First-principles data

Task: estimate the optB86b-vdW result for a sheet of MgI2 (magnesium iodide) (#156) (1-layer slab).
Answer: conduction-band effective mass 0.40 m₀

Q: What does HSE12s give for Na2BaSiSe4 (#121)?
A: The conduction-band effective mass is 0.42 m₀.